Within DFT (r2SCAN), ordered TlIn0.5Ga0.5Te2 (space group P4/nbm) (temperature: 600, carriers: electrons, doping: 19) is found to have an electron mobility μe at 600 K along the second-highest-mobility axis (AMSET) of 26 cm² V⁻¹ s⁻¹, a polar optical phonon (POP) fraction of intrinsic electron scattering at 600 K of 98 %, a 1/τ_POP (electrons, pure crystal, 600 K) of 180.6 per ps, an electron drift mobility μ computed using AMSET at a carrier density of 10¹⁹ cm⁻³ and 600 K of 29 cm² V⁻¹ s⁻¹, an n-type electrical conductivity from AMSET at a carrier density of 10¹⁹ cm⁻³ and T = 600 K of 46 S/cm and an AMSET power factor at 600 K and optimal electron doping along the most favourable axis of 21.2 μW/(cm K²).
half-Heusler TiRhBi (temperature: 600, carriers: electrons, doping: 19) was studied in DFT (r2SCAN), where its electron mobility μe at 600 K along the second-highest-mobility axis (AMSET) equals 7 cm² V⁻¹ s⁻¹, its polar optical phonon (POP) fraction of intrinsic electron scattering at 600 K equals 85 %, its 1/τ_POP (electrons, pure crystal, 600 K) equals 79.0 per ps, its electron drift mobility μ computed using AMSET at a carrier density of 10¹⁹ cm⁻³ and 600 K equals 7 cm² V⁻¹ s⁻¹, its n-type electrical conductivity from AMSET at a carrier density of 10¹⁹ cm⁻³ and T = 600 K equals 11 S/cm and its AMSET power factor at 600 K and optimal electron doping along the most favourable axis equals 40.3 μW/(cm K²).